Within DFT-LDA, an In_Ge center (site 2 of 2) in Zn3Ga2Ge3N8 in Cmm2 (sublattice concentration 1/6) (remark: doubtful: it includes the strain energy of another functional's geometry) is found to have a substitution energy of 1.22 eV. A Si_Ga center (site 4 of 5) in In3Ga5Se6S2 in Pm (sublattice concentration 1/10) was studied in HSE06+D3(BJ) (remark: doubtful: it includes the strain energy of another functional's geometry), where its substitution energy equals 2.02 eV. Within AM05, an Al_Te center (site 1 of 5) in Ga7Te10 in R32 (sublattice concentration 1/20) (remark: doubtful: it includes the strain energy of another functional's geometry) is found to have a substitution energy of 2.22 eV. An As_Te center in Cs2Mn3Te4 in Ibam (sublattice concentration 1/16) was studied in r²SCAN (remark: not the ground state), where its substitution energy equals 1.40 eV. Hf substituting for Ti in TiNiAl5 in R3m (1 in 4) was studied in AM05 (remark: doubtful: it includes the strain energy of another functional's geometry), where its substitution energy equals 0.30 eV. A Ga_Si center in orthorhombic Ba2SiO4 in Pnma (sublattice concentration 1/4) was studied in DFT-LDA (remark: doubtful: it includes the strain energy of another functional's geometry), where its substitution energy equals 6.53 eV. Within optB88-vdW, Bi substituting for Mo (site 2 of 2) in TiMo2TaSe8 in Pmm2 (1 in 8) (remark: doubtful: it includes the strain energy of another functional's geometry) is found to have a substitution energy of 2.74 eV. A W_Ta center in Ba2TiTaO6 in Fm-3m (sublattice concentration 1/4) was studied in r²SCAN (remark: doubtful), where its substitution energy equals 2.97 eV. A Li_Al center in wurtzite AlN (sublattice concentration 1/36) was studied in DFT-LDA (remark: doubtful: it includes the strain energy of another functional's geometry), where its substitution energy equals 6.16 eV. A Sn_Bi center (site 2 of 2) in CuBi4Te7 in P-3m1 (sublattice concentration 1/12) was studied in r2SCAN+D3(BJ), where its substitution energy equals 0.18 eV. A P_O center (site 1 of 3) in USeO5 in P21/m (sublattice concentration 1/20) was studied in HSE06+D3(BJ) (remark: doubtful: it includes the strain energy of another functional's geometry), where its substitution energy equals 5.26 eV. Within PET-OMAD-S (machine-learned potential), an Al_Hg center (site 1 of 3) in Hg5Zn2Te7 in F222 (sublattice concentration 1/10) is found to have a substitution energy of -0.41 eV. A Bi_Ca center in CaLaCuSSe2 in Cmcm (sublattice concentration 1/6) was studied in HSE (remark: doubtful: it includes the strain energy of another functional's geometry), where its substitution energy equals 4.99 eV. A Cr_Al center in Zr3AlC2 MAX phase in P63/mmc (sublattice concentration 1/6) was studied in GGA-PBEsol, where its substitution energy equals 2.63 eV. Within r²SCAN, In substituting for Tl in BaTl2S2 in R-3m (1 in 14) (remark: doubtful: it includes the strain energy of another functional's geometry) is found to have a substitution energy of 0.14 eV. Within r2SCAN+SOC, a Ti_Zr center (site 3 of 3) in HfZr3C2N2 in Pmm2 (sublattice concentration 1/12) (remark: doubtful: it includes the strain energy of another functional's geometry) is found to have a substitution energy of 0.36 eV. A Cu_Ni center in IrNi2 in I4/mmm (sublattice concentration 1/18) was studied in HSE, where its substitution energy equals 0.12 eV. A Mn_Ni center in TaNiAgAl in F-43m (sublattice concentration 1/8) was studied in MACE-MPA-0 (machine-learned potential), where its substitution energy equals 0.43 eV. Within r²SCAN, a Si_Al center in β-Mn-type Mo3Al2C (sublattice concentration 1/8) is found to have a substitution energy of 0.15 eV. Within r2SCAN+D4+SOC, a S_As center (site 3 of 3) in In4Ga4As3Sb5 in Pmm2 (sublattice concentration 1/6) (remark: doubtful: it includes the strain energy of another functional's geometry) is found to have a substitution energy of -0.04 eV. An Al_Ta center in fergusonite LuTaO4 in C2/c (sublattice concentration 1/4) was studied in GGA-PBEsol, where its substitution energy equals 5.39 eV. An As_S center (site 4 of 5) in Zr2Sn2S5Se3 in P3m1 (sublattice concentration 1/20) was studied in MACE-MPA-0+D3(BJ) (machine-learned potential), where its substitution energy equals 2.28 eV. Ga substituting for As in Ti2As in Pnma (1 in 8) was studied in r2SCAN-L, where its substitution energy equals 1.68 eV. Within r2SCAN+D3(BJ), an In_Ga center in a sheet of GaBNP (sublattice concentration 1/8) is found to have a substitution energy of 0.88 eV. Zn substituting for Au (site 1 of 3) in Y4Au3Al in Pmm2 (1 in 12) was studied in OFR2 (remark: doubtful: it includes the strain energy of another functional's geometry), where its substitution energy equals 1.08 eV. Within r²SCAN, a Ge_Cu center (site 1 of 2) in luzonite (Cu3AsS4) (sublattice concentration 1/12) is found to have a substitution energy of 1.30 eV. A Pt_Co center in SrCo2Al9 in P6/mmm (sublattice concentration 1/4) was studied in optB88-vdW (remark: doubtful: it includes the strain energy of another functional's geometry), where its substitution energy equals -0.50 eV. Sn substituting for B in MnB2GeO6 in R-3 (1 in 8) was studied in r²SCAN, where its substitution energy equals 6.92 eV. Within r²SCAN, a Pb_Sb center in a sheet of ScSbSe3 (sublattice concentration 1/4) is found to have a substitution energy of -0.20 eV. Within GGA-PBEsol, Ge substituting for Cu (site 1 of 2) in Cu3Al in Pmmn (1 in 24) is found to have a substitution energy of 0.41 eV. W substituting for Mo in TiV2MoN4 in P3m1 (1 in 4) was studied in HSE, where its substitution energy equals 0.08 eV. A Rh_W center in WAl12 in Im-3 (sublattice concentration 1/4) was studied in PET-OMat-S (machine-learned potential), where its substitution energy equals -1.20 eV.